## amorphous In-Ga-Zn oxide (In:Ga:Zn = 2:1:3), O atom (neighbours Zn at 2.00 Å (which has 4 O), In at 2.07 Å (4 O), Zn at 2.13 Å (4 O), In at 2.20 Å (4 O); 3.01 Å from the defect) at an O vacancy holding two H (charge 0; as two H on metals; the missing O was bonded to 4 In; nearest metals In at 2.2 Å, In at 2.3 Å, In at 2.4 Å, In at 2.8 Å and Zn at 3.0 Å)
LAK on r²SCAN geometries results
remark: such values missed their lab check; a learned potential made the glass
¹⁷O C_Q: -3.20 MHz
η_Q: 0.37

## amorphous oxide of In and Zn in the atomic ratio 5:1, O atom (bonded to 3 In and 1 Zn; 3.09 Å from the defect) at interstitial H (charge +1; as a hydroxyl; nearest metals Zn at 2.4 Å, In at 2.6 Å, In at 2.7 Å, In at 2.8 Å and Zn at 2.8 Å)
HSE06 on r²SCAN geometries results
remark: such values missed their lab check; a learned potential made the glass
¹⁷O C_Q: 4.65 MHz

## a-In–Ga–Zn–O with cation ratio In:Ga:Zn = 1:4:1, O atom (bonded to 2 Ga and 1 Zn; 2.87 Å from the defect) at an O vacancy (charge 0; the missing O was bonded to 1 Ga and 2 Zn; nearest metals Zn at 1.5 Å, Ga at 1.7 Å, Zn at 1.9 Å, Ga at 3.2 Å and In at 3.6 Å)
HSE06 on r²SCAN geometries results
remark: such values missed their lab check; a learned potential made the glass; includes a lasting rearrangement of the glass
¹⁷O C_Q: 4.75 MHz

## Ga₂O₃ with an amorphous structure, O atom (bonded to 3 Ga; to 4 Ga without the defect; 1.97 Å from the defect) at an O vacancy (charge +2; the missing O was bonded to 3 Ga; nearest metals Ga at 1.9 Å, Ga at 1.9 Å, Ga at 2.0 Å, Ga at 3.1 Å and Ga at 3.2 Å)
HSE06 on r²SCAN geometries results
remark: such values missed their lab check; a learned potential made the glass; the sign means little, as η is near 1
¹⁷O C_Q: 3.10 MHz

## amorphous oxide of In and Ga in the atomic ratio 1:1, O atom (bonded to 3 Ga at 1.86 to 1.99 Å), pristine, quenched model 8
HSE06 on r²SCAN geometries results
remark: such values missed their lab check; a learned potential made the glass
¹⁷O C_Q: 5.95 MHz

## amorphous In-Ga-Zn oxide (In:Ga:Zn = 1:1:2), O atom (of a hydroxyl; neighbours Zn at 2.01 Å (which has 4 O), Zn at 2.02 Å (4 O), Zn at 2.03 Å (3 O); H at 0.987 Å; 0.99 Å from the defect) at interstitial H (charge -1; as a hydroxyl; nearest metals Zn at 2.4 Å, Zn at 2.4 Å, Zn at 2.5 Å, Zn at 2.8 Å and In at 2.9 Å)
LAK on r²SCAN geometries results
remark: such values missed their lab check; a learned potential made the glass; it may ionize in a larger cell; metals trap two of the electrons, and in HSE06 such forms are almost never as stable as charge +1; includes a lasting rearrangement of the glass
¹⁷O C_Q: -5.64 MHz
η_Q: 0.13

## amorphous oxide of Ga and Zn in the atomic ratio 2:1, O atom (bonded to 1 Ga and 2 Zn; 3.22 Å from the defect) at an O vacancy (charge +2; the missing O was bonded to 2 Ga and 1 Zn; nearest metals Zn at 2.2 Å, Ga at 2.7 Å, Ga at 3.3 Å, Ga at 3.5 Å and Zn at 3.5 Å)
DFT (r2SCAN) results
remark: such values missed their lab check; a learned potential made the glass
¹⁷O C_Q: 5.70 MHz
η_Q: 0.45

## amorphous In-Zn oxide (In:Zn = 2:1), O atom (bonded to 4 In at 2.16 to 2.43 Å), defect-free, quenched sample 3
DFT (r2SCAN) results
remark: such values missed their lab check; a learned potential made the glass
¹⁷O C_Q: 1.86 MHz
η_Q: 0.82